First-principles data

an extra Pd atom in amorphous Ru80P20, relaxed from the largest voids, mean over sites; PBEsol on r2SCAN geometries (remark: not checked against measurements; a learned potential made the glass; some hops don't start from their lowest state); dissolution energy at the saddle point of the lowest-barrier hop, relative to bulk Pd: 2.04 eV
amorphous Cu₅₀Ta₅₀ with one added La atom, relaxed from the largest voids, mean over sites; r²SCAN (remark: not checked against measurements; a learned potential made the glass; other atoms move most in some hops); dissolution energy at the saddle point of the lowest-barrier hop, relative to bulk La: 3.09 eV
an extra Mo atom in amorphous W2C, relaxed from the largest voids, mean over sites; r²SCAN (remark: this method missed its lab check; a learned potential made the glass; an estimate, as the glass settled further at some sites; single hops understate the barrier to diffusion); dissolution energy at the saddle point of the lowest-barrier hop, relative to bulk Mo: 3.58 eV
amorphous Ta₄₀W₃₅Si₂₅ with one added In atom, relaxed from the largest voids, mean over sites; RPBE on r2SCAN geometries (remark: the same calculation in r2SCAN missed its lab check; a learned potential made the glass; some hops end in hardly any well; an estimate, as the glass settled further at some sites; single hops understate the barrier to diffusion); dissolution energy at the saddle point of the lowest-barrier hop, relative to bulk In: 3.72 eV